Computed values

crystal; space group; functional; result
KBa2WO6; P2_1/c; r2SCAN; calculated whole band gap of the insulating spin 4.05 eV
NaFeP2O8; P-1; r2SCAN+U; "field gradient Vzz (Na) -1.24 ×10²¹ V/m²; field gradient's asymmetry (Na) 0.76; quadrupole coupling size (Na) 3.12 MHz; highest NQR line (Na) 1.71 MHz; field gradient Vzz (Fe) -2.04 ×10²¹ V/m²; field gradient's asymmetry (Fe) 0.20"
Sc4IrAl12; Im-3m; r2SCAN; energy of formation -0.55 eV per atom
MnIrPt6; C2/m; r2SCAN; "mean Bader basin volume (Mn) 9.6 Å³; mean Bader basin volume (Ir) 15.0 Å³; mean Bader basin volume (Pt) 15.9 Å³"
K2YNb6Cl18; R-3; r2SCAN; mean electron mass 46.00 electron masses
Ba2MnSe3; Pnma; r2SCAN; mean spins with what they induce (Mn) 4.93 μB
Ba2MgAu3In4; P-4m2; r2SCAN; "interband ε2 (3 eV) 9.5; interband ε2 (5 eV) 5.2"
Ba3Mg; Cmcm; r2SCAN; "mean Bader charge (Ba) 0.53 e; mean Bader charge (Mg) -1.54 e"
SrSbF; P2_1/m; r2SCAN+rVV10; "mean Bader charge (Sr) 1.58 e; mean Bader charge (Sb) -0.70 e; mean Bader charge (F) -0.88 e"
FeSn2(BO3)2; C2/m; r2SCAN+U+rVV10; largest spin moment within a sphere 3.46 μB
LaGa3; P6_3/mmc; r2SCAN; "nearest neighbours (Ga–Ga) 2.74 Å; nearest neighbours (La–Ga) 3.19 Å"
C5H6N6S4; P-1; r2SCAN+rVV10; "elastic constant (C45) -2.2 GPa; elastic constant (C46) 0.5 GPa; elastic constant (C56) 1.4 GPa"
Li2TlNbS4; I-42m; r2SCAN; "hole mass (in the ab plane) 0.61 m_e; hole mass (along c) 1.1 m_e"
La7Fe4C9; C2/m; r2SCAN; net moment 0.00 μB per atom
Zr2RhSi; Pmc21; r2SCAN; "states at the Fermi level per eV per atom of its element (Zr 4d) 1.02; states at the Fermi level per eV per atom of its element (Rh 4d) 0.58; states at the Fermi level per eV per atom of its element (Si 3p) 0.18"
TiRhPtAl; I-4m2; r2SCAN; "electrons per atom (filled shells, Ti 3d) 2.8; band centre from the Fermi level (filled shells, Ti 3d) -3.01 eV; electrons per atom (filled shells, Rh 4d) 8.4; band centre from the Fermi level (filled shells, Rh 4d) -3.36 eV; electrons per atom (filled shells, Pt 5d) 8.9; band centre from the Fermi level (filled shells, Pt 5d) -4.71 eV"